Computed values

At the transition-state theory on optB88-vdW//r2SCAN+rVV10 level, the reaction HfCl4 → HfCl4 (which only trades Cl with the surface, and is left with no bond to it) on Cl-covered Cu(100) (θ = 0.5 ML, fourfold hollow, c(2×2)) (1.01 nm² slab cell, gas phase at 10 Pa) (remark: r2SCAN+rVV10 missed its lab check on sticking probabilities) shows an Arrhenius activation energy referenced to the adsorbed state at 250 °C of 1.12 eV, a log10(k/s⁻¹) from the adsorbed state at 250 °C of 0.6 and a log10(forward TOF / s⁻¹) at 250 °C, without the back reaction of -7.3.
At the transition-state theory on HSE06-D3(BJ)//r2SCAN+rVV10 level, the reaction [C7H5O2]* + MoCl5 → Cl* + [C7H5O2]MoCl4* at a full inhibitor layer of benzoic acid (bound by PhCOOH + OH* → C7H5O2* + H2O; 4.5 per nm²) on amorphous Al<sub>2</sub>O<sub>3</sub> with 7.2 OH/nm² (1.11 nm² slab cell, gas phase at 10 Pa) (remark: not checked against measurements; from a constrained structure, not a true saddle; its electronic state is in doubt; one patch of a glass that a learned potential made; the slab has a lower form; with estimated vibrations) shows an Arrhenius activation energy referenced to the adsorbed state at 400 °C of 3.95 eV and a log10(k/s⁻¹) from the adsorbed state at 400 °C of -19.3.
According to transition-state theory on HSE06-D3(BJ)//r2SCAN+rVV10, the reaction O-H* + GaCl3 → O-GaCl2* + HCl at a full inhibitor layer of (dimethylamino)trimethylsilane (bound by SiMe3(NMe2) + H* → SiC3H9* + C2H7N; 2.5 per nm²) on amorphous HfO<sub>2</sub> with 6.7 OH/nm² (1.19 nm² slab cell, gas phase at 10 Pa) (remark: not checked against measurements; from a constrained structure, not a true saddle; one patch of a glass that a learned potential made; the top may be a constrained point on the way into the layer; with estimated vibrations) has an Arrhenius activation energy referenced to the adsorbed state at 250 °C of 1.58 eV, a log10(k/s⁻¹) from the adsorbed state at 250 °C of -2.1 and a log10 γ (γ = reaction probability per collision) at 250 °C of -1.0.
At the transition-state theory on r2SCAN+rVV10 level, the reaction C8H11O2Si* + H2 → C8H12O2Si + H* at a full inhibitor layer of trimethoxy(phenyl)silane (bound by SiPh(OMe)3 → SiC8H11O2* + CH3O*; 1.1 per nm²) on TiN(100) (clean surface) (1.78 nm² slab cell, gas phase at 10 Pa) (remark: this method missed its lab check on layers' densities and losses; its electronic state is in doubt; other bonds change too) shows an Arrhenius activation energy referenced to the adsorbed state at 250 °C of 2.21 eV, a log10 of the prefactor of the reaction from the adsorbed state in s⁻¹ at 250 °C of 11.1, a log10(k/s⁻¹) from the adsorbed state at 250 °C of -10.2, a log10 of the rate constant of the reverse reaction in s⁻¹ at 250 °C of 6.7, an Arrhenius activation energy for desorption of the gaseous product at 250 °C of 0.96 eV and a base-10 logarithm of the Arrhenius A factor for release of the gaseous product from the surface, in s⁻¹, at 250 °C of 20.7.
At the transition-state theory on r2SCAN+rVV10 level, the reaction MoCl5 → MoCl4* + Cl* at a full inhibitor layer of phenylphosphonic acid (bound by PhPO3H2 → PC6H6O3* + ½ H2; 2.0 per nm²), less one molecule per cell, on pristine W(110) (1.48 nm² slab cell, gas phase at 10 Pa) (remark: not checked against measurements; from a constrained structure, not a true saddle; with estimated vibrations) shows an Arrhenius activation energy referenced to the adsorbed state at 400 °C of 0.10 eV, a log10 of the prefactor of the reaction from the adsorbed state in s⁻¹ at 400 °C of 13.2, a log10(k/s⁻¹) from the adsorbed state at 400 °C of 12.4 and a log10(forward TOF / s⁻¹) at 400 °C, without the back reaction of 4.1.
According to transition-state theory on r2SCAN+rVV10, the reaction HfCl4 → HfCl3* + Cl* at a full inhibitor layer of 3-hexyne (bound by hexyne → C6H10*; 0.6 per nm²) on disordered RuO<sub>2</sub> on Ru(0001) with an OH density of 3.8 nm⁻² (ruthenium native-oxide model) (1.57 nm² slab cell, gas phase at 10 Pa) (remark: not checked against measurements; one patch of a glass that a learned potential made; with estimated vibrations) has an Arrhenius activation energy referenced to the adsorbed state at 250 °C of 0.60 eV, a log10 of the prefactor of the reaction from the adsorbed state in s⁻¹ at 250 °C of 13.1, a log10(k/s⁻¹) from the adsorbed state at 250 °C of 7.3, a log10 of the rate constant of the reverse reaction in s⁻¹ at 250 °C of 12.6 and a log10(forward TOF / s⁻¹) at 250 °C, without the back reaction of 4.1.
According to transition-state theory on HSE06-D3(BJ)//r2SCAN+rVV10, the reaction O-H* + Hf(OtBu)4 → O-Hf(OtBu)3* + tBuOH (Hf(OtBu)4 = tetrakis(tert-butoxo)hafnium) on amorphous Si2N2O with 1.7 NH2, 3.4 OH and 3.4 NH per nm² (1.18 nm² cell, gas at 10 Pa) (remark: r2SCAN+rVV10 missed its lab check on sticking probabilities; a lower, reacted state exists; crowded by its periodic images; its edge-sharing tetrahedra may be unusually reactive; one patch of a glass that a learned potential made; the slab has a lower form) has an Arrhenius activation energy referenced to the adsorbed state at 250 °C of 0.26 eV, a log10(k/s⁻¹) from the adsorbed state at 250 °C of 10.1, a log10 of the rate constant of the reverse reaction in s⁻¹ at 250 °C of 11.6 and a log10 γ (γ = reaction probability per collision) at 250 °C of -0.7.
According to transition-state theory on optB88-vdW//r2SCAN+rVV10, the reaction C4H9S* + H2O → BuSH + OH* at a full inhibitor layer of butanethiol (bound by BuSH + OH* → C4H9S* + H2O; 5.7 per nm²) on native oxide of Co metal (wurtzite CoO(0001) model, 5.7 bridging OH groups per nm²) (1.40 nm² slab cell, gas phase at 10 Pa) (remark: r2SCAN+rVV10 missed its lab check on layers' densities and losses; includes a rearrangement of the surface; may be too slow, as its settled product isn't used; this method nearly closes the oxide's gap) has an Arrhenius activation energy referenced to the adsorbed state at 250 °C of 0.16 eV and a log10(k/s⁻¹) from the adsorbed state at 250 °C of 11.4.
At the transition-state theory on rev-vdW-DF2//r2SCAN+rVV10 level, the reaction Hf(NMe2)4 → C8H23HfN4* + H* (by C-H scission; Hf(NMe2)4 = tetrakis(dimethylamido)hafnium) at a full inhibitor layer of (dimethylamino)trimethylsilane (bound by SiMe3(NMe2) → SiC5H14N* + ½ H2; 1.9 per nm²), less one molecule per cell, on bare Ir(111) (1.59 nm² cell, gas at 10 Pa) (remark: not checked against measurements; with estimated vibrations) shows an Arrhenius activation energy referenced to the adsorbed state at 250 °C of 0.82 eV, a log10(k/s⁻¹) from the adsorbed state at 250 °C of 5.2, a log10 of the rate constant of the reverse reaction in s⁻¹ at 250 °C of 7.4 and a log10 γ (γ = reaction probability per collision) at 250 °C of 0.0.
At the transition-state theory on rev-vdW-DF2//r2SCAN+rVV10 level, the reaction C2H5* + H2 → C2H6 + H* at a full inhibitor layer of iodoethane (bound by EtI → C2H5* + I*; 2.6 per nm²) on pristine Mo(110) (1.54 nm² slab cell, gas phase at 10 Pa) (remark: r2SCAN+rVV10 missed its lab check on layers' densities and losses; a lower path may exist; the saddle may be that of another motion) shows an Arrhenius activation energy referenced to the adsorbed state at 250 °C of 0.55 eV, a log10(k/s⁻¹) from the adsorbed state at 250 °C of 4.5, a log10 of the rate constant of the reverse reaction in s⁻¹ at 250 °C of -0.3 and a log10 γ (γ = reaction probability per collision) at 250 °C of -7.5.
According to transition-state theory on optB88-vdW//r2SCAN+rVV10, the reaction [C2H4S2]H* + Hf(NMe2)4 → [C2H4S2]Hf(NMe2)3* + HNMe2 (Hf(NMe2)4 = tetrakis(dimethylamido)hafnium) at a full inhibitor layer of 1,2-ethanedithiol (bound by ethanedithiol + NH2* → C2H5S2* + NH3; 3.4 per nm²) on amorphous Si3N4 with 4.3 NH2 and 4.3 NH per nm² (1.16 nm² cell, gas at 10 Pa) (remark: not checked against measurements; its edge-sharing tetrahedra may be unusually reactive; one patch of a glass that a learned potential made; the reference layer relaxed to a lower form; the slab has a lower form; the top may be a constrained point on the way into the layer; with estimated vibrations) has an Arrhenius activation energy referenced to the adsorbed state at 250 °C of 0.21 eV, a log10(k/s⁻¹) from the adsorbed state at 250 °C of 11.0, a log10 of the rate constant of the reverse reaction in s⁻¹ at 250 °C of 5.7 and a log10 γ (γ = reaction probability per collision) at 250 °C of -0.1.
At the transition-state theory on optB88-vdW//r2SCAN+rVV10 level, the reaction Hf(NMe2)4 → C8H23HfN4* + H* (by C-H scission; Hf(NMe2)4 = tetrakis(dimethylamido)hafnium) at a full inhibitor layer of benzenethiol (bound by PhSH → C6H5S* + ½ H2; 1.9 per nm²) on pristine Ru(0001) (1.57 nm² slab cell, gas phase at 10 Pa) (remark: not checked against measurements; the inhibitors move aside, over an unknown barrier; with estimated vibrations) shows an Arrhenius activation energy referenced to the adsorbed state at 250 °C of 0.55 eV, a log10(k/s⁻¹) from the adsorbed state at 250 °C of 3.3, a log10 of the rate constant of the reverse reaction in s⁻¹ at 250 °C of 10.5 and a log10 γ (γ = reaction probability per collision) at 250 °C of -7.1.
At the transition-state theory on rev-vdW-DF2//r2SCAN+rVV10 level, the reaction Ru(dmbd)(CO)3 → Ru(dmbd)(CO)2* + CO (Ru(dmbd)(CO)3 = tricarbonyl(2,3-dimethylbutadiene)ruthenium) on silicon (100)-(2×1) surface in which every dimer carries one OH group and one hydrogen atom (OH always on the same side of the row) (1.18 nm² slab cell, gas phase at 10 Pa) (remark: this method missed its lab check on sticking probabilities; with estimated vibrations) shows an Arrhenius activation energy referenced to the adsorbed state at 250 °C of 1.68 eV, a log10(k/s⁻¹) from the adsorbed state at 250 °C of -3.0, a log10 of the rate constant of the reverse reaction in s⁻¹ at 250 °C of 10.8 and a log10 γ (γ = reaction probability per collision) at 250 °C of -16.2.
According to transition-state theory on r2SCAN+rVV10, the reaction Ru(EtCp)2 → Ru(EtCp)* + EtCp* (Ru(EtCp)2 = bis(ethylcyclopentadienyl)ruthenium) at a full inhibitor layer of butanethiol (bound by BuSH → C4H9S* + ½ H2; 7.0 per nm²) on pristine Rh(111) (0.99 nm² slab cell, gas phase at 10 Pa) (remark: not checked against measurements; a surface atom is drawn up, over an unknown barrier; from a constrained structure, not a true saddle; r2SCAN+rVV10's magnetism here may be an artefact; the top may be a constrained point on the way into the layer; with estimated vibrations) has an Arrhenius activation energy referenced to the adsorbed state at 250 °C of 5.00 eV, a log10 of the prefactor of the reaction from the adsorbed state in s⁻¹ at 250 °C of 13.0, a log10(k/s⁻¹) from the adsorbed state at 250 °C of -35.1 and a log10 γ (γ = reaction probability per collision) at 250 °C of -48.6.
At the transition-state theory on rev-vdW-DF2//r2SCAN+rVV10 level, the reaction Ge-H* + Ru(dmbd)(CO)3 → Ge-Ru(CO)3(dmbd·H)* (Ru(dmbd)(CO)3 = tricarbonyl(2,3-dimethylbutadiene)ruthenium) on dimerized (100) face of Si<sub>0.5</sub>Ge<sub>0.5</sub> (2×1 reconstruction, every dimer atom singly H-terminated) (1.22 nm² slab cell, gas phase at 10 Pa) (remark: this method missed its lab check on sticking probabilities; one random arrangement of the alloy; the saddle may be that of another motion) shows an Arrhenius activation energy referenced to the adsorbed state at 250 °C of 1.31 eV, a log10(k/s⁻¹) from the adsorbed state at 250 °C of -0.2, a log10 of the rate constant of the reverse reaction in s⁻¹ at 250 °C of 1.5 and a log10(forward TOF / s⁻¹) at 250 °C, without the back reaction of -10.1.
At the transition-state theory on rev-vdW-DF2//r2SCAN+rVV10 level, the reaction Mo(CO)2(NO)* + H2 → Mo(CO)(NO)(H2)* + CO on amorphous WO3 with 4.1 OH per nm² (a model of tungsten's native oxide), carrying the product of O-H* + Mo(MeCp)(CO)2(NO) → O-Mo(CO)2(NO)* + MeCpH (1.46 nm² slab cell, gas phase at 10 Pa) (remark: not checked against measurements; an approximate top, which may be no true saddle; includes a rearrangement of the surface; one patch of a glass that a learned potential made; the precursor's own reaction is doubtful) shows an Arrhenius activation energy referenced to the adsorbed state at 250 °C of 1.49 eV and a log10(k/s⁻¹) from the adsorbed state at 250 °C of 0.1.
According to transition-state theory on optB88-vdW//r2SCAN+rVV10, the reaction Ru(acac)(CO)2* + H2 → RuH(CO)2* + Hacac on amorphous MoO3 with 4.1 OH per nm² (a model of molybdenum's native oxide), carrying the product of O-H* + Ru(acac)2(CO)2 → O-Ru(acac)(CO)2* + Hacac (1.46 nm² slab cell, gas phase at 10 Pa) (remark: not checked against measurements; a lower path may exist; one patch of a glass that a learned potential made; the precursor's own reaction is doubtful) has an Arrhenius activation energy referenced to the adsorbed state at 250 °C of 1.86 eV, a log10(k/s⁻¹) from the adsorbed state at 250 °C of -6.2, a log10 of the rate constant of the reverse reaction in s⁻¹ at 250 °C of -4.0 and a log10 γ (γ = reaction probability per collision) at 250 °C of -19.0.
According to transition-state theory on r2SCAN+rVV10, the reaction O-H* + Mo(cht)(CO)3 → O-Mo(CO)3(cht·H)* (Mo(cht)(CO)3 = tricarbonyl(cycloheptatriene)molybdenum) on hydroxylated m-ZrO<sub>2</sub>(-111), bridging OH coverage 4.5 nm⁻² (1.33 nm² slab cell, gas phase at 10 Pa) (remark: this method missed its lab check on sticking probabilities; a lower, reacted state exists; includes a rearrangement of the surface) has an Arrhenius activation energy referenced to the adsorbed state at 250 °C of 0.57 eV, a log10 of the prefactor of the reaction from the adsorbed state in s⁻¹ at 250 °C of 12.3, a log10(k/s⁻¹) from the adsorbed state at 250 °C of 6.8 and a log10(forward TOF / s⁻¹) at 250 °C, without the back reaction of 2.2.
According to transition-state theory on r2SCAN+rVV10, the reaction O-H* + Ru(tmm)(CO)3 → O-Ru(CO)3(tmm·H)* (Ru(tmm)(CO)3 = tricarbonyl(trimethylenemethane)ruthenium) at a full inhibitor layer of 1,3-diisopropylimidazol-2-ylidene (bound by IiPr + H* → C9H17N2*; 0.7 per nm²) on amorphous SiO2 with 4.1 OH per nm² (1.45 nm² cell, gas at 10 Pa) (remark: not checked against measurements; one patch of a glass that a learned potential made; the slab has a lower form; with estimated vibrations) has an Arrhenius activation energy referenced to the adsorbed state at 250 °C of 1.01 eV, a log10 of the prefactor of the reaction from the adsorbed state in s⁻¹ at 250 °C of 12.7, a log10(k/s⁻¹) from the adsorbed state at 250 °C of 2.9, a log10 of the rate constant of the reverse reaction in s⁻¹ at 250 °C of 2.4 and a log10(forward TOF / s⁻¹) at 250 °C, without the back reaction of -5.0.
At the transition-state theory on rev-vdW-DF2//r2SCAN+rVV10 level, the reaction Ru(PhEt)(Et-chd) → Ru(PhEt)* + Et-chd* (Ru(PhEt)(Et-chd) = (1-ethyl-1,4-cyclohexadiene)(ethylbenzene)ruthenium) on pristine Co(0001) (1.47 nm² slab cell, gas phase at 10 Pa) (remark: this method missed its lab check on sticking probabilities; from a constrained structure, not a true saddle; the adsorbed molecule has a nearly broken bond; with estimated vibrations) shows an Arrhenius activation energy referenced to the adsorbed state at 250 °C of 1.38 eV and a log10(k/s⁻¹) from the adsorbed state at 250 °C of 1.4.
According to transition-state theory on optB88-vdW//r2SCAN+rVV10, the reaction [C6H5N]H* + Hf(NMe2)4 → [C6H5N]Hf(NMe2)3* + HNMe2 (Hf(NMe2)4 = tetrakis(dimethylamido)hafnium) at a full inhibitor layer of aniline (bound by aniline → C6H6N* + H*; 2.7 per nm²), less one molecule per cell, on bare NiSi(010), in the setting Pnma, whose b is the shortest axis (1.13 nm² cell, gas at 10 Pa) (remark: not checked against measurements; the slab has a lower form; with estimated vibrations) has an Arrhenius activation energy referenced to the adsorbed state at 250 °C of 0.58 eV, a log10(k/s⁻¹) from the adsorbed state at 250 °C of 2.6, a log10 of the rate constant of the reverse reaction in s⁻¹ at 250 °C of 5.1 and a log10 γ (γ = reaction probability per collision) at 250 °C of -4.5.
At the transition-state theory on optB88-vdW//r2SCAN+rVV10 level, the reaction Ru(tmm)(CO)3 → RuC7H6O3* (in which the surface's O-H bond parts; Ru(tmm)(CO)3 = tricarbonyl(trimethylenemethane)ruthenium) at a full inhibitor layer of aniline (bound by aniline + OH* → C6H6N* + H2O; 3.3 per nm²), less one molecule per cell, on hydroxylated (0001) surface of hexagonal La<sub>2</sub>O<sub>3</sub> with 10.0 OH groups per nm² (1.20 nm² slab cell, gas phase at 10 Pa) (remark: not checked against measurements; the slab has a lower form; the surface has many forms, and lower ones may exist; with estimated vibrations) shows an Arrhenius activation energy referenced to the adsorbed state at 250 °C of 0.93 eV, a log10(k/s⁻¹) from the adsorbed state at 250 °C of 3.4 and a log10(forward TOF / s⁻¹) at 250 °C, without the back reaction of -1.8.
According to transition-state theory on optB88-vdW//r2SCAN+rVV10, the reaction [C6H6N]* + MoO2Cl2 → Cl* + [C6H6N]MoO2Cl at a full inhibitor layer of aniline (bound by aniline + OH* → C6H6N* + H2O; 4.9 per nm²), less one molecule per cell, on hydroxylated w-ZnO(0001) with 5.6 bridging OH nm⁻² (1.44 nm² slab cell, gas phase at 10 Pa) (remark: not checked against measurements; an unconfirmed saddle; the polar slab has an unscreened field; with estimated vibrations) has an Arrhenius activation energy referenced to the adsorbed state at 400 °C of 0.16 eV, a log10(k/s⁻¹) from the adsorbed state at 400 °C of 12.0, a log10 of the rate constant of the reverse reaction in s⁻¹ at 400 °C of 12.4 and a log10 γ (γ = reaction probability per collision) at 400 °C of -2.9.